Simulation summary

Calculations on YSc2N3 [Pmmn, no. 59] with PBEsol (remark: without LO-TO splitting) yield a highest zone-center phonon frequency of 617 cm-1.

With PBEsol, we obtain for Pd3Se2 [R32, no. 155] (remark: without LO-TO splitting) a highest zone-center phonon frequency of 223 cm-1.

With SevenNet-0 (machine-learned potential), we obtain for CoCu4Al5 [C2/m] (remark: without LO-TO splitting) a highest zone-center phonon frequency of 345 cm-1.

With PET-OMAD-S (machine-learned potential), we obtain for Zr2WGe2 [P4/mbm, no. 127] (remark: without LO-TO splitting) a highest zone-center phonon frequency of 296 cm-1.

Calculations on Co8In [I4/mmm, no. 139] with PBEsol (remark: without LO-TO splitting) yield a highest zone-center phonon frequency of 301 cm-1.

With PET-OMat-S (machine-learned potential), we obtain for HfZn2Ga2 [Cmcm] (remark: without LO-TO splitting) a highest zone-center phonon frequency of 209 cm-1.

Calculations on FeCoNi [Pnma, no. 62] with r2SCAN (remark: without LO-TO splitting) yield a highest zone-center phonon frequency of 278 cm-1.

With PBEsol, we obtain for CrFeCo2 [I-4m2] (remark: doubtful; without LO-TO splitting) a highest zone-center phonon frequency of 262 cm-1.